| Compound | Space group | Case | Theory | Remark | Result | experiment |
|---|---|---|---|---|---|---|
| Au10SnBi | C2, no. 5 | -0.8% uniaxial deformation along [100] | DFT (PBE) | - | electronic density of states near the Fermi level (within about 0.4 eV) 0.313 states/eV per atom; strain energy per atom 0.270 meV/atom; uniaxial stress (tension positive) -0.388 GPa | - |
| Ti7C2N5 | C2/m, no. 12 | C2/m configuration, 43% heteroatomic pairs | DFT (r2SCAN) | - | electronic density of states near the Fermi level (within about 0.4 eV) 0.331 states/eV per atom | - |
| TiNiCu2Al8 | P422, no. 89 | ε_biax = +2.4% in the (110) plane | DFT (PBEsol) | - | electronic density of states near the Fermi level (within about 0.4 eV) 0.455 states/eV per atom; strain energy per atom 6.723 meV/atom; mean in-plane stress (negative in compression) 3.145 GPa | - |
| geversite (platinum diantimonide) | - | - | DFT (r2SCAN) | - | electronic density of states near the Fermi level (within about 0.4 eV) 0.138 states/eV per atom; Hill-averaged shear modulus GH 70.06 GPa; VRH Young's modulus 175.6 GPa; C11 244.9 GPa; C12 55.35 GPa; C44 57.14 GPa | C11 = 260 GPa (pyrite, single crystal, 298 K, ultrasonic pulse-echo), C12 = 68 GPa (pyrite, single crystal, 298 K, ultrasonic pulse-echo), C44 = 59 GPa (pyrite, single crystal, 298 K, ultrasonic pulse-echo) |
| V2WMoSe8 | P-6m2, no. 187 | - | rev-vdW-DF2 | - | electronic density of states near the Fermi level (within about 0.4 eV) 0.313 states/eV per atom; spin polarization ratio near the Fermi energy -17.42 %; maximum local spin moment 0.828 μB | - |
| AuAg9In2 | Cmmm, no. 65 | at a pressure of 12 GPa | DFT (PBEsol) | - | electronic density of states near the Fermi level (within about 0.4 eV) 0.284 states/eV per atom | - |
| ZrTa2C3 | P-3m1, no. 164 | ε_biax = +2.4% in the (0001) plane | DFT (r2SCAN) | - | electronic density of states near the Fermi level (within about 0.4 eV) 0.266 states/eV per atom; strain energy per atom 23.55 meV/atom; mean in-plane stress (negative in compression) 13.28 GPa | - |
| Sr3ZrMoO7 | I4mm, no. 107 | - | DFT (PBE) | doubtful | electronic density of states near the Fermi level (within about 0.4 eV) 0.209 states/eV per atom; spin polarization ratio near the Fermi energy 27.61 %; maximum local spin moment 1.026 μB | - |